Calculated properties

crystal  case  theory  remark  lowest principal component of the activation elastic dipole tensor, transition state minus the orientation average of the ground state (positive if the crystal expands) [eV]  middle eigenvalue of ΔP = P_saddle − ⟨P_ground state⟩, with ⟨ ⟩ the average over orientations (positive for lattice expansion) [eV]  largest principal value of the saddle-point elastic dipole tensor relative to the orientationally averaged ground-state dipole tensor (positive for lattice expansion) [eV]
ZnSe  interstitial Na (Naᵢ) diffusion, path: the lowest for long-range travel, charge +1  HSE06  not checked against measurements  -2.0  4.9  4.9
fluorite CaF₂  Ca-vacancy-assisted migration of Ca-site Sc, path: the lowest for long-range travel, charge -1  HSE06  not checked against measurements  7.1  14.1  15.0